Computed values

r2SCAN on HSE06 geometries run on m-zirconium dioxide, N–Nb complex (N(O)–Nb(Zr)), charge -1, spin 1/2, on the O site with 4 Zr at a mean 2.21 Å, about C1 symmetry, nucleus: Nb with 6 O at 2.03 to 2.28 Å and 1 N at 2.04 Å, part of the defect and with the most spin (remark: transition-metal guests' couplings missed their lab check; much of the isotropic part may be the PAW potential's error; the PAW potential put a test molecule's isotropic part far off; the orbital term is left out, and may be large; in a test radical the isotropic part was over 25% off the all-electron value) finished: isotropic ⁹³Nb hyperfine coupling a = -276 MHz